Computed values

Formula; Space group; System; Theory; Remark; Result
Tl4CdHgSe4; P2/m, no. 10; -; N12; -; maximum zone-centre vibrational frequency of the computational cell 269.5 cm⁻¹
LaScVAsO8; I-4m2, no. 119; -; HSE06; -; "calculated density 4.523 g/cm³; mean nearest-neighbour (NN) spacing 1.802 angstrom; lattice parameter a 7.143 angstrom; lattice parameter c 6.300 angstrom; average distance d_avg from Sc to the 8 nearest atoms 2.312 angstrom; average distance d_avg from La to the 8 nearest atoms 2.446 angstrom"
Hf2Ta2TeS3Se4; Cm, no. 8; -; HSE06+D3(BJ); doubtful: it includes the strain energy of another functional's geometry; formation energy referenced to the P2/m phases of HfTaS2Se2 and HfTaTe2Se2 7.076 meV per atom
Zn4Ge4Te3Se; P3m1; -; HSE06; -; DOS within ~0.4 eV of EF 0.303 states/eV per atom
CrAs2 (chromium diarsenide); Cmc21, no. 36; (010) slab, 5.7 Å film; PBEsol; -; magnetization M 0.31 μB per atom
Ta5VSi2; P-4m2, no. 115; -; r2SCAN; -; Debye temperature ΘD from the average sound velocity 318.9 K
HfZrTiS6; P3m1, no. 156; P-on-S substitution (P_S) (site 1 of 6), 1 in 24; r2SCAN+D3(BJ); doubtful; "cell spin magnetic moment 0.349 μB; maximum spin magnetic moment on a single atom 0.093 μB"
SnTe (stannous telluride); Pnma, no. 62; two-dimensional crystal, 1 layer; LDA; doubtful: it includes the strain energy of another functional's geometry; formation energy per atom -0.11 eV per atom
BaCoTe2O8; C2/m, no. 12; -; HSE06; -; volume per atom 16.8 Å³ per atom
SnGeSSe3; P3m1, no. 156; In-on-Ge substitution (In_Ge) (next to 6 Se), 1 in 6; r2SCAN+D3(BJ); -; "lattice parameter a 3.682 angstrom; lattice parameter c 24.58 angstrom; doped-site bond distance d_avg, averaged over the 6 nearest neighbours 2.728 angstrom; relative change in volume per atom 1.335 %"
MgZrGa6; P4/mmm, no. 123; neutral antisite Ga on the Mg sublattice (Ga_Mg), 32-atom cell; r2SCAN; -; DOS within ~0.4 eV of EF 0.346 states/eV per atom
RbCN5O2; P1, no. 1; Sr-on-Rb substitution (Sr_Rb), 1 in 4; r2SCAN+D3(BJ)-ATM; doubtful: it includes the strain energy of another functional's geometry; substitution energy -2.07 eV
ScSb3Se4Te2; Cm, no. 8; two-dimensional crystal, 1 layer; r2SCAN; doubtful: it includes the strain energy of another functional's geometry; formation energy per atom -0.62 eV per atom
Te2As2Se; -; neutral antisite Te on the Se sublattice (Te_Se) in a sheet, 60-atom cell; LDA; -; electron affinity 4.25 eV
Au7CuIn2Sb2; Fmmm, no. 69; Ag-on-Au substitution (Ag_Au) (6-fold site), 1 in 14; optPBE-vdW; -; DOS within ~0.4 eV of EF 0.428 states/eV per atom
OsBiSe; P21/c, no. 14; (010) slab, 16.0 Å film; rev-vdW-DF2; doubtful: it includes the strain energy of another functional's geometry; surface energy σ 1.10 J/m²